DFT results

- Cr<sub>3</sub>O<sub>8</sub> (P-1), element: Li: r²SCAN+U mean binding energy of lithium atoms occupying interstitial voids 4.99 eV per atom, average lithium insertion voltage 4.99 V, volume increase of the Li-filled structure relative to the unfilled host -6.8 %, decomposition energy after filling with lithium (negative if stable) -14 meV per atom, average Li intercalation voltage 4.99 V
- Gd2VO4(AsO4) (I-4m2): DFT-r2SCAN mean binding energy of lithium atoms occupying interstitial voids 1.06 eV per atom, volume increase of the Li-filled structure relative to the unfilled host 3.1 %, average lithium insertion voltage 1.06 V, moles of Li atoms taken up per mole of host formula units 1, decomposition energy after filling with lithium (negative if stable) 95 meV per atom
- InCuF<sub>6</sub> (Pnn2), element: Li: DFT-r2SCAN mean binding energy of lithium atoms occupying interstitial voids 5.39 eV per atom, average lithium insertion voltage 5.39 V, volume increase of the Li-filled structure relative to the unfilled host 2.4 %, moles of Li atoms taken up per mole of host formula units 1, decomposition energy after filling with lithium (negative if stable) 24 meV per atom
- Mn<sub>2</sub>Ni<sub>3</sub>Ca<sub>2</sub>O<sub>12</sub> (C2/m), element: Li: r²SCAN+U mean binding energy of lithium atoms occupying interstitial voids 3.93 eV per atom, average lithium insertion voltage 3.93 V, volume increase of the Li-filled structure relative to the unfilled host 3.6 %, moles of Li atoms taken up per mole of host formula units 1, decomposition energy after filling with lithium (negative if stable) 27 meV per atom